Simulation summary

| formula | space group | system | theory | remark | result |
|---|---|---|---|---|---|
| Sb2Te3 | P-3m1 | sheet, 3 layers | SCAN+rVV10 | - | energy of cleavage 0.28 J/m² |
| Al$_{4}$P$_{3}$As | Amm2, orthorhombic | V$_\text{P}^{0}$ defect (site 1 of 4), 32-atom cell | r²SCAN | - | average outward relaxation of the first-neighbor shell around the defect -0.174 Å; largest host-atom relaxation distance 0.225 Å |
| Mg$_{2}$Pd$_{2}$Ga$_{3}$ | - | (001) film, about 12 Å thick (on the ordered crystal's own axes), with In for the outermost Ga | DFT-LDA | - | work function 4.01 eV |
| CaSc2In3 | P4/mmm | La substituting for Ca, 1 in 4 | HSE | - | substitution energy -0.42 eV |
| In4Al2P3As3 | P3m1 | - | r²SCAN | - | computed widest gap in the density of states around E$_{F}$ 1.097 eV; computed HOMO-LUMO energy gap ΔE$_{HL}$ 1.097 eV |
| (100)-oriented LiCaAs surface | P4/nmm, tetragonal | 10.5 Å film | r²SCAN | doubtful: the cell, or its vacuum, may be too small for this result | ionization energy 2.97 eV |
| MoPt$_{8}$ | I4/mmm, tetragonal | - | GGA-PBEsol | - | V/N 15.0 Å3/atom |
| Sr$_{4}$GaBi | C2/c, monoclinic | Pb$_\text{Bi}$ defect, 1 in 4 | DFT-LDA | doubtful: it includes the strain energy of another functional's geometry | substitution energy 0.75 eV |